First-principles data

Crystal  Symmetry  Method  Bulk modulus [GPa]  experiment
BaPd2Ge2  Cmcm  r2SCAN  56  -
C23H30O9  P1  r2SCAN+rVV10  10  -
TiPd9Cu2  P4/mmm  r2SCAN  181  -
Ba2YCu3O7  Pmmm  r2SCAN  126  bulk modulus 72.5 GPa (200 K, bulk YBCO with microcracks)
Ca4Ti3O10  Pbca  r2SCAN  165  -
gahnite (ZnAl2O4)  -  r2SCAN  213  bulk modulus 201.7 GPa
LaRhIr  Imma  r2SCAN  166  -
InTeF  P2_1/m  r2SCAN+rVV10  25  -
FeCo3Al4  P4/mmm  r2SCAN  163  -
CsNdO2  P6_3/mmc  r2SCAN  76  -
BaSrPt2  P-6m2  r2SCAN  58  -
VMoRhPt  Pmmm  r2SCAN  277  -
Zr4GeSb  P4/mcc  r2SCAN  120  -
Ta2Nb3W2  C2/m  r2SCAN  216  -
TlV2Cl8  C2/m  r2SCAN+U+rVV10  13  -
La4Ni3Zn  Pmm2  r2SCAN  50  -